## tetragonal (P42/nmc) Hf0.5Zr0.5O2 with Ca on 3.12% of the cation sites and compensating vacancies on 1.56% of the O sites, clamped to the polar phase's (111) plane at 0% biaxial strain, in its own lowest orientation, one quasi-random Zr16Hf15CaO63 cell
r²SCAN+rVV10 results
average dynamical charge of Ca, Born (transverse): 2.53 e
average dynamical charge of Hf, Born (transverse): 5.27 e
average dynamical charge of Zr, Born (transverse): 5.39 e
average dynamical charge of O, Born (transverse): -2.66 e